DFT results

We ran DD-PBE0 on HSE06 geometries on a W interstitial (W$_\text{i}$) in baddeleyite-type hafnia (charge -1, spin 1/2, about C1 symmetry, nucleus: Hf with 7 O at 2.07 to 2.24 Å, 2.88 Å from the atom with the most spin) (remark: hardly checked against measurements for such a metal; the isotropic part lacks core polarization) and found that its isotropic component of the ¹⁷⁷Hf hyperfine tensor is -7.10 MHz and its ¹⁷⁷Hf dipolar HFC A$_{dip}$ (A∥ = A$_{iso}$ + 2A_dip) is -0.67 MHz.